DFT results

HfVO4 [P-4m2], at p = 20 GPa by rSCAN → net spin moment 0.2 μB per atom